Simulation summary

formula, space group, theory, remark, heat of formation [eV per atom]
Ca₂Au₂Zn, P4/mbm, HSE06, doubtful: it includes the strain energy of another functional's geometry, -0.57
BaZnGe, P6₃/mmc, MS-B86bl, doubtful: it includes the strain energy of another functional's geometry, -0.49